DFT results

Within DFT-r2SCAN, an O atom (bonded to 1 In and 2 Ga; 3.52 Å from the defect) at an O vacancy holding one H (charge -1; as H on metal; the missing O was bonded to 2 In and 1 Zn; nearest metals Zn at 1.4 Å, Ga at 1.5 Å, In at 2.4 Å, Zn at 2.9 Å and Zn at 3.5 Å) in amorphous InGaZnO4 (cooled at 3 K/ps) (remark: such values missed their lab check; a learned potential made the glass; metals trap two of the electrons, and in HSE06 such forms are almost never as stable as charge +1) is found to have a quadrupole coupling C_Q of ¹⁷O of 5.83 MHz and a field-gradient asymmetry η of 0.58.